First-principles data

According to r2SCAN+rVV10 with HSE06 band edges, a Zr (10-10) contact to ZnSb2O6 (101) (remark: this method failed a lab check: a barrier's change between two metals on one substrate) has an electron barrier of -0.49 eV and a hole barrier of 3.30 eV.

According to r2SCAN+rVV10 with HSE06 band edges, a MnAs (10-10) contact to Ga2AsP (100) [zincblende (110)] (remark: this method failed a lab check: a barrier's change between two metals on one substrate) has an electron barrier of 1.21 eV and a hole barrier of 0.55 eV.